Task: estimate the MS-PBEl result for Fe<sub>3</sub>PdP (space group #221).
Answer: magnetic moment 1.59 μ_B/atom

Task: estimate the SCAN0 result for BaSrLaRuO6 (space group R3) (+1.5% uniaxial strain along [11-20]) (remark: not the ground state).
Answer: magnetic moment 0.30 μ_B/atom

Q: What does PBEsol give for CrRh4CuGa2 (space group P4/mmm) (at 5 GPa)?
A: The magnetic moment is 0.00 μ_B/atom.

Q: What does HSE06 give for Y<sub>2</sub>Co<sub>2</sub>Te (space group #187)?
A: The magnetic moment is 0.44 μ_B/atom.

Task: estimate the r2SCAN result for MoIrNiZn (space group #119) (with the lattice vectors of TaIrNiZn).
Answer: magnetic moment 0.24 μ_B/atom

Task: estimate the rVV10 result for TiBrCl<sub>2</sub> (space group #1).
Answer: magnetic moment 0.25 μ_B/atom

Q: What does optB88-vdW give for VPd3 (space group Pm-3m) (remark: not the ground state; doubtful)?
A: The magnetic moment is 0.32 μ_B/atom.

Task: estimate the HSE06 result for CsCl-type MnPd (biaxially strained by -1.2% in the (001) plane) (remark: not the ground state).
Answer: magnetic moment 2.41 μ_B/atom

Task: estimate the r2SCAN result for Cs2MoOBr5 (space group I4mm) (on the lattice of Cs2MoOCl5).
Answer: magnetic moment 0.11 μ_B/atom

Q: What does PBEsol give for VW<sub>2</sub>S<sub>4</sub> (space group #12)?
A: The magnetic moment is 0.04 μ_B/atom.

Task: estimate the HSE06 result for Cu2Sb-type MnAlGe (biaxially strained by +1% in the (110) plane).
Answer: magnetic moment 1.20 μ_B/atom
In experiments on unstrained MnAlGe (Cu2Sb type, P4/nmm), the saturation moment per atom is 0.567 μB (spontaneous moment).

Q: What does LAK give for NbCo<sub>2</sub>Cu (space group #225) (with the lattice vectors of NbCo<sub>2</sub>Al)?
A: The magnetic moment is 0.75 μ_B/atom.

Q: What does r2SCAN give for CaFeO<sub>3</sub> (space group #221) (with the lattice vectors of BaFeO<sub>3</sub>)?
A: The magnetic moment is 0.80 μ_B/atom.

Task: estimate the HISS result for Fe<sub>2</sub>Pt (space group #65) (with the lattice vectors of Fe<sub>2</sub>Co).
Answer: magnetic moment 2.21 μ_B/atom

Task: estimate the PBEsol+SOC result for FeIrRhGe (space group #216).
Answer: magnetic moment 0.87 μ_B/atom

Q: What does r²SCAN+rVV10 give for TiMn<sub>2</sub>O<sub>6</sub> (space group #162) (remark: not the ground state)?
A: The magnetic moment is 0.67 μ_B/atom.

Q: What does r²SCAN+rVV10 give for Rb<sub>2</sub>NiO<sub>2</sub> (space group #139)?
A: The magnetic moment is 0.40 μ_B/atom.

Task: estimate the mBEEF result for kusachiite (Bi<sub>2</sub>CuO<sub>4</sub>) (remark: not the ground state).
Answer: magnetic moment 0.14 μ_B/atom

Q: What does SCAN give for Fe<sub>2</sub>Al<sub>3</sub> (space group #164)?
A: The magnetic moment is 0.00 μ_B/atom.

Task: estimate the r2SCAN result for Mn2FeSi (space group F-43m) (remark: not the ground state; doubtful: the run may have ended in a false, metastable or unconverged electronic or spin state).
Answer: magnetic moment 1.99 μ_B/atom

Q: What does PBEsol give for FeRh (space group Pmma) (remark: not the ground state)?
A: The magnetic moment is 0.91 μ_B/atom.
Experimentally, FeRh (CsCl-type, Pm-3m) has a saturation moment per atom of 1.85 μB (polycrystal, 52.0 at.% Rh; high-temperature ferromagnetic phase, extrapolated to 0 K, magnetization).

Q: What does HSE06 give for D03 Fe<sub>3</sub>Ga?
A: The magnetic moment is 0.72 μ_B/atom.

Q: What does r²SCAN+D3(BJ) give for VHfS<sub>4</sub> (space group #187) (with the lattice vectors of WHfS<sub>4</sub>)?
A: The magnetic moment is 0.17 μ_B/atom.

Task: estimate the LDA result for W<sub>3</sub>Mn (space group #65).
Answer: magnetic moment 0.37 μ_B/atom